* Nb2CaBaO6 (#123): GGA-PBE density of states within about 0.2 eV of the Fermi level 0.256 states/eV per atom
* Cr2MgTe4 (#227), at 5 GPa: GGA-PBE volume 25.9 Å³/atom
* Al2GaInP4 (#25): HSE06@PBE calculated smallest direct gap 2.321 eV
* Sn2KAsBr2 (#187): GGA-PBE volume 32.0 Å³/atom